Calculated properties

We ran r²SCAN with HSE06 band edges on Ge on Ca's site in CaGeO3 wollastonite (P-1) (site 2i at 0.26 0.43 0.71, in the growth that favours it most) (remark: further charges may be stable) and found that its ΔH$_f$ (E$_F$ = E$_{VBM}$ + E$_g$/2) is 1.34 eV.